Calculated properties

We ran HSE06 on a defect pair of a Hf-for-In substitution and a Zn-for-In substitution in bixbyite In2O3 (charge +1, spin 1/2, on the In site with 6 O at a mean 2.19 Å and the In site with 6 O at a mean 2.19 Å, about C1 symmetry, nucleus: O with 1 Zn at 2.08 Å and 3 In at 2.24 to 2.43 Å, with the most spin) (remark: a lower, rearranged state exists) and found that its p contribution to the site's PAW-sphere spin magnetisation is 0.443 electrons.

When a defect pair of a Sr-for-Hf substitution and a Ta-for-Hf substitution in ordered Hf0.5Zr0.5O2 (Pc) (polar orthorhombic phase, Hf and Zr in alternate (001) planes, charge 0, spin 1/2, about C1 symmetry, nucleus: O with 1 Hf at 2.08 Å, 1 O at 2.08 Å, 1 Zr at 2.10 Å and 1 Sr at 2.33 Å, with the most spin) is calculated with HSE06 (remark: this charge is never the stable one), the p contribution to the site's PAW-sphere spin magnetisation is 0.511 electrons.

We ran HSE06 on B on Si's site next to S on O's site in α-quartz SiO2 (P3221) (charge +2, spin 1/2, about C1 symmetry, nucleus: O with 1 S at 1.58 Å and 1 Si at 1.74 Å, 1.58 Å from the atom with the most spin) and found that its p contribution to the site's PAW-sphere spin magnetisation is 0.154 electrons.

We ran HSE06 on a Pd-for-Si substitution in β-Si3N4 (P6_3/m) (charge -1, spin 3/2, about Cs symmetry, nucleus: N with 2 Si at 1.66 to 1.67 Å and 1 Pd at 2.01 Å, 2.01 Å from the atom with the most spin, mean of 2 alike) (remark: the ground state is unsure) and found that its p contribution to the site's PAW-sphere spin magnetisation is 0.160 electrons.